Calculated properties

## Ge5Si (P-62m), (10-10) surface, 11.9 Å film, hydrogen-capped
HSEsol results
E_vac − E_VBM: 4.70 eV

## TiZrGe₂O₈ (Cmm2), (010)-oriented surface, 9.8 Å thick
r2SCAN results
E_vac − E_VBM: 7.36 eV

## TiSn3S7Se (Pm), sheet, 1 layer
HSE06+D3 results
E_vac − E_VBM: 6.66 eV

## Al₄CdSb₄S (R3m), (11-20)-oriented surface, 4.3 Å thick
WC results
E_vac − E_VBM: 5.17 eV

## PdLi₂Br₆ (P-31m), isolated sheet, 4-layer-thick film
HSE06+D3 results
E_vac − E_VBM: 7.85 eV

## Sb6S4Te5 (Cm), sheet, 2 layers
LDA results
remark: doubtful
E_vac − E_VBM: 5.10 eV

## Li3Tl2Br5 (C2/m), (010) surface, 4.2 Å film
GAM results
E_vac − E_VBM: 6.36 eV

## PtZrSe₂Te₂ (Cm), isolated sheet, 2-layer-thick film
LDA results
remark: doubtful
E_vac − E_VBM: 5.12 eV